First-principles data

According to r2SCAN+rVV10, the reaction SbH* → Sb* + H* (decomposition of an adsorbed fragment; the group's H moves to a surface Si atom that is two bonds from its site) bridging the two atoms of one dimer (Si and Si) on otherwise clean Si(001)-(2×1) surface (slab model with a 2.36 nm² lateral cell) has a R(H-Si) in the transition-state geometry, new bond of 1.70 angstrom, a TS bond length of the Sb–H bond that is cleaved of 2.24 angstrom and a lower bound on the imaginary frequency of the transition state of 529 cm⁻¹.